First-principles data

Task: estimate the AM05 result for hexagonal Zr2HfN3 (P-6m2) ((0001)-plane biaxial strain: -0.5%).
Answer: density of states N(E) averaged over approximately E_F ± 0.4 eV 0.253 states/eV per atom

Task: estimate the PBEsol result for trigonal ordered Sn0.8125Si0.1875 (P3m1).
Answer: density of states N(E) averaged over approximately E_F ± 0.4 eV 0.144 states/eV per atom

Task: estimate the PBE result for tetragonal Cr2WNbN2 (P4/nmm) ((100)-plane biaxial strain: +0.75%).
Answer: density of states N(E) averaged over approximately E_F ± 0.4 eV 0.452 states/eV per atom, strain-induced change in total energy 1.895 meV atom⁻¹ and average in-plane normal stress (+ tensile, − compressive) 3.704 GPa

Task: estimate the PBEsol result for monoclinic Sn5Cu6 (C2/c) ((001)-plane biaxial strain: -1%).
Answer: density of states N(E) averaged over approximately E_F ± 0.4 eV 0.326 states/eV per atom, strain-induced change in total energy 2.126 meV atom⁻¹ and average in-plane normal stress (+ tensile, − compressive) -1.778 GPa

Q: What does rSCAN give for Ti8C5 (R-3m)?
A: The density of states N(E) averaged over approximately E_F ± 0.4 eV is 0.473 states/eV per atom.

Task: estimate the PBE result for monoclinic TaHfC2 (Cm) ((001)-plane biaxial strain: -3%, cell clamped out of plane).
Answer: density of states N(E) averaged over approximately E_F ± 0.4 eV 0.249 states/eV per atom, strain-induced change in total energy 52.07 meV atom⁻¹ and average in-plane normal stress (+ tensile, − compressive) -25.29 GPa

Task: estimate the PBE result for orthorhombic NiPt3Si4 (Cmc21) ((001)-plane biaxial strain: -1%).
Answer: density of states N(E) averaged over approximately E_F ± 0.4 eV 0.254 states/eV per atom

Task: estimate the PBE result for μ-Fe7Nb6 (R-3m) ((0001)-plane biaxial strain: -1%).
Answer: density of states N(E) averaged over approximately E_F ± 0.4 eV 1.171 states/eV per atom, near-E_F spin polarization -5.63 %, largest local spin magnetic moment μ_spin 1.393 Bohr magnetons, strain-induced change in total energy 3.412 meV atom⁻¹ and average in-plane normal stress (+ tensile, − compressive) -3.587 GPa

Q: What does PBEsol give for monoclinic SnMo2TiS8 (C2/m) ([100] axis strained uniaxially by +1.5%)?
A: The density of states N(E) averaged over approximately E_F ± 0.4 eV is 0.477 states/eV per atom, the strain-induced change in total energy is 1.064 meV atom⁻¹ and the σ_uniaxial (tensile > 0) is 1.137 GPa.

Task: estimate the PW91 result for CsK2 (P63/mmc).
Answer: density of states N(E) averaged over approximately E_F ± 0.4 eV 0.686 states/eV per atom

Task: estimate the PBEsol result for K2AuF4 (C2/m) (started as C2/m) (remark: doubtful).
Answer: density of states N(E) averaged over approximately E_F ± 0.4 eV 0.347 states/eV per atom

Task: estimate the PBE result for tetragonal Bi2Pt8Te (P4/mmm).
Answer: density of states N(E) averaged over approximately E_F ± 0.4 eV 0.424 states/eV per atom

Q: What does PBE give for orthorhombic NbHfO4 (Pmmn) ((001)-plane biaxial strain: +0.5%) (remark: doubtful: the average over energy may be far from the value at the Fermi level itself, and can even change the other way)?
A: The density of states N(E) averaged over approximately E_F ± 0.4 eV is 0.511 states/eV per atom.

Task: estimate the LDA (VWN) result for trigonal AlCu2Ag (P3m1) (pressurized to 7.5 GPa).
Answer: density of states N(E) averaged over approximately E_F ± 0.4 eV 0.253 states/eV per atom

Q: What does LDA give for tetragonal Zn3Mn (P4/mmm)?
A: The density of states N(E) averaged over approximately E_F ± 0.4 eV is 0.472 states/eV per atom and the largest local spin magnetic moment μ_spin is 2.577 Bohr magnetons.
When Zn3Mn (α) is measured, the ordered moment is 2.5 μB (for Mn, neutron diffraction).

Q: What does PBEsol give for hexagonal MoTa5N6 (P-6m2) ((0001)-plane biaxial strain: +2.4%)?
A: The density of states N(E) averaged over approximately E_F ± 0.4 eV is 0.163 states/eV per atom, the strain-induced change in total energy is 28.77 meV atom⁻¹ and the average in-plane normal stress (+ tensile, − compressive) is 17.61 GPa.

Q: What does LDA give for hexagonal SbBN2 (P-62m)?
A: The density of states N(E) averaged over approximately E_F ± 0.4 eV is 0.369 states/eV per atom.

Q: What does PBE give for Zr2Ni2GeSi (Pmn21) (on the lattice of Ti2Ni2GeSi) (remark: doubtful: the average over energy may be far from the value at the Fermi level itself, and can even change the other way)?
A: The density of states N(E) averaged over approximately E_F ± 0.4 eV is 0.410 states/eV per atom.

Q: What does PBEsol give for hexagonal Ga4Ti5 (P63/mcm) ((0001)-plane biaxial strain: -2.4%)?
A: The density of states N(E) averaged over approximately E_F ± 0.4 eV is 1.025 states/eV per atom, the strain-induced change in total energy is 17.10 meV atom⁻¹ and the average in-plane normal stress (+ tensile, − compressive) is -7.775 GPa.

Task: estimate the r2SCAN result for Pt4Ni2CuAgAl8 (Imm2) (+1% biaxial strain in the (001) plane).
Answer: density of states N(E) averaged over approximately E_F ± 0.4 eV 0.275 states/eV per atom

Q: What does SCAN give for monoclinic SnTi2HfS8 (C2/m)?
A: The density of states N(E) averaged over approximately E_F ± 0.4 eV is 0.132 states/eV per atom.

Q: What does r2SCAN give for hexagonal Ni13Y3B2 (P6/mmm) (pressurized to 4.5 GPa)?
A: The density of states N(E) averaged over approximately E_F ± 0.4 eV is 0.651 states/eV per atom, the near-E_F spin polarization is -25.87 % and the largest local spin magnetic moment μ_spin is 0.373 Bohr magnetons.

Q: What does AM05 give for monoclinic VTi2HfSe8 (P2)?
A: The density of states N(E) averaged over approximately E_F ± 0.4 eV is 0.431 states/eV per atom, the near-E_F spin polarization is 54.37 % and the largest local spin magnetic moment μ_spin is 0.992 Bohr magnetons.

Task: estimate the PBE+D3(BJ) result for monoclinic CuInO (C2/c) (pressurized to 4 GPa).
Answer: density of states N(E) averaged over approximately E_F ± 0.4 eV 0.181 states/eV per atom

Task: estimate the r2SCAN result for orthorhombic NbZrHf2O8 (C222) (remark: doubtful).
Answer: density of states N(E) averaged over approximately E_F ± 0.4 eV 0.314 states/eV per atom

Task: estimate the r2SCAN result for monoclinic Nb2Ti4C3N3 (Pm).
Answer: density of states N(E) averaged over approximately E_F ± 0.4 eV 0.316 states/eV per atom

Q: What does LDA give for orthorhombic InVLu (Fmm2)?
A: The density of states N(E) averaged over approximately E_F ± 0.4 eV is 0.886 states/eV per atom and the largest local spin magnetic moment μ_spin is 1.723 Bohr magnetons.

Task: estimate the PBEsol result for B2 MnNi (Pm-3m) (+2.4% biaxial strain in the (110) plane) (remark: not the ground state).
Answer: density of states N(E) averaged over approximately E_F ± 0.4 eV 0.827 states/eV per atom and largest local spin magnetic moment μ_spin 3.380 Bohr magnetons

Q: What does LDA give for V4Co7Ge6 (Im-3m)?
A: The density of states N(E) averaged over approximately E_F ± 0.4 eV is 1.074 states/eV per atom, the near-E_F spin polarization is 34.45 % and the largest local spin magnetic moment μ_spin is 0.732 Bohr magnetons.

Task: estimate the PBE result for trigonal MoNb5C3B3 (P3m1) (pressurized to 7.5 GPa).
Answer: density of states N(E) averaged over approximately E_F ± 0.4 eV 0.428 states/eV per atom

Task: estimate the PBEsol result for monoclinic ordered Sn0.5Ge3.5Hf3 (C2/m).
Answer: density of states N(E) averaged over approximately E_F ± 0.4 eV 0.568 states/eV per atom

Q: What does r2SCAN+rVV10 give for monoclinic ordered W0.25Mo0.75Te2 (Pm) ([010] axis strained uniaxially by +1%)?
A: The density of states N(E) averaged over approximately E_F ± 0.4 eV is 0.303 states/eV per atom.